Computed values

the reaction MoOCl3* → MoCl3* + O* on Mo(110) precovered with 7.1 CH3 per nm², 1.12 nm² cell
functional: harmonic transition-state theory on rev-vdW-DF2
remark: this method missed its lab check on clean surfaces' barriers; the saddle has no imaginary mode on a rigid slab; the layer rearranges into a higher form than its reference, and a lower one may exist; may be too fast, as any rise to the separated fragments isn't counted; further bonds break past the saddle
log10 of the reactive sticking coefficient at 300 °C, neglecting site blocking by the layer: 0.0

reaction HI* → H* + I* on Ru(0001) precovered with 2.5 acac per nm², 1.59 nm² cell, acac: acetylacetonate
functional: harmonic transition-state theory on r2SCAN+rVV10//rev-vdW-DF2
remark: the same calculation in rev-vdW-DF2 missed its lab check on clean surfaces' barriers; the layer rearranges into a higher form than its reference, and a lower one may exist; a lower path, on which other bonds change too, may exist; any barrier to entering the layer is left out; the saddle is mainly another motion than the bond's breaking
log10 of the reactive sticking coefficient at 300 °C, neglecting site blocking by the layer: -1.0

the reaction Rh(C2H4)2(Cp)* → Rh(C2H4)2* + (Cp)* on Rh(111) precovered with 1.9 (Cp) per nm², 1.57 nm² cell
functional: harmonic transition-state theory on RPBE//rev-vdW-DF2
remark: any barrier to entering the layer is left out; only an estimate, as no saddle converged; may be too fast, as any rise to the separated fragments isn't counted
log10 of the reactive sticking coefficient at 300 °C, neglecting site blocking by the layer: -19.9

reaction Ir(EtCp)(chd)* → Ir(cyclo[CH2CHCHCHCHCH])(EtCp)* + H* on Ir(211) precovered with 7.7 CO per nm², 1.82 nm² cell, chd: 1,3-cyclohexadiene
functional: harmonic transition-state theory on r2SCAN+rVV10//rev-vdW-DF2
remark: the same calculation in rev-vdW-DF2 missed its lab check on clean surfaces' barriers; may be too fast, as any rise to the separated fragments isn't counted
log10 of the reactive sticking coefficient at 300 °C, neglecting site blocking by the layer: 0.0